NbAl$_{11}$La$_{6}$O$_{28}$ (No. 5) / r2SCAN meta-GGA / G-modulus: 54 GPa / elastic modulus: 144 GPa
AuScSi (No. 187) / r2SCAN meta-GGA / G-modulus: 74 GPa / elastic modulus: 185 GPa